Computed values

Formula	Symmetry	Method	Remark	Result
ReSSe	P63mc	rSCAN	doubtful: it includes the strain energy of another functional's geometry	E_f -0.2 eV per atom
V3SbO6	R3, rhombohedral	r2SCAN meta-GGA	-	magnetization M 0.2 Bohr magnetons per atom